DFT results

Calculations on MoOCl4 adsorbed on Mo(321) precovered with 5.4 Al per nm² (1.11 nm² cell) with rev-vdW-DF2 (remark: an adsorbed state may be short-lived; it may split as it lands) yield a net adsorbate charge (Bader partitioning of the electron density) of -2.90 e, a change in work function due to adsorption of 0.73 eV and a largest harmonic frequency of the adsorbed species of 497 cm-1. Calculations on SnCl$_{4}$ adsorbed on the clean m-HfO$_{2}$(-111) surface (coverage 0.76 per nm², intact) with r2SCAN+rVV10 yield a slab deformation energy of 1.35 eV, an adsorbate strain energy (distortion/interaction analysis) of 1.85 eV, a ΔE$_{int}$ of the deformed adsorbate and slab of -6.05 eV, a nonlocal dispersion contribution to the adsorption energy of -0.63 eV, an adsorption-induced change in zero-point energy of 0.03 eV and a highest adsorbate harmonic frequency of 387 cm-1.